Calculated properties

cluster of 4 Pt atoms on Si(111) with each top Si atom bonded to one CH3
functional: r²SCAN+rVV10
remark: this method missed its lab check; reactions weren't searched for, so a lower one may exist
relative energy of the surface-bond-cleaving geometry versus the lowest-lying intact geometry: -2.90 eV

Rh_2 adsorbed on NH-for-N substituted TiN(111) (the next N layer fully replaced by NH)
functional: r²SCAN+rVV10
remark: an idealized termination; this method missed its lab check; reactions weren't searched for, so a lower one may exist
relative energy of the surface-bond-cleaving geometry versus the lowest-lying intact geometry: -2.12 eV

cluster of 2 Ir atoms on a MoS2 monolayer
functional: r²SCAN+rVV10
remark: this method missed its lab check; reactions weren't searched for, so a lower one may exist
relative energy of the surface-bond-cleaving geometry versus the lowest-lying intact geometry: -1.25 eV

a 5-atom Rh cluster on α-cristobalite SiO2(101) with 4.9 F per nm²
functional: r²SCAN+rVV10
remark: this method missed its lab check; reactions weren't searched for, so a lower one may exist
relative energy of the surface-bond-cleaving geometry versus the lowest-lying intact geometry: -0.21 eV

a 5-atom Ta cluster on bare β-Mo2N(001)
functional: DFT-PBEsol
remark: the same calculation in r2SCAN+rVV10 missed its lab check; reactions weren't searched for, so a lower one may exist
relative energy of the surface-bond-cleaving geometry versus the lowest-lying intact geometry: -0.24 eV